crystal	space group	case	theory	remark	result
TaN	P-62m	W dissolved, Δμ_i ≤ 0 and vacancy E_f ≥ 0 as the only bounds on the rich limits, no limits from other compounds	RPBE on r2SCAN geometries	not checked against measurements; may not be converged with the cell's size; this route is in doubt	equilibrium interstitial diffusion activation energy Q in the Ta-rich limit, measured from its lowest-energy site 10.11 eV; equilibrium interstitial diffusion activation energy Q in the N-rich limit, measured from its lowest-energy site 12.08 eV
ZrC	Fm-3m	dissolved Ge, rich limits set by the pure elements or spontaneous vacancies, ignoring other compounds	PBEsol on r2SCAN geometries	not checked against measurements	equilibrium interstitial diffusion activation energy Q in the Zr-rich limit, measured from its lowest-energy site 7.02 eV; equilibrium interstitial diffusion activation energy Q in the C-rich limit, measured from its lowest-energy site 6.05 eV
Ta	Im-3m	Ir dissolved	r²SCAN	this method missed its lab check	Q_int (equilibrium, from the most stable site) 4.65 eV
NbSi2	P6_222	Cu dissolved, Δμ_i ≤ 0 and vacancy E_f ≥ 0 as the only bounds on the rich limits, no limits from other compounds	PBEsol on r2SCAN geometries	not checked against measurements	equilibrium interstitial diffusion activation energy Q in the Nb-rich limit, measured from its lowest-energy site 3.37 eV; equilibrium interstitial diffusion activation energy Q in the Si-rich limit, measured from its lowest-energy site 2.39 eV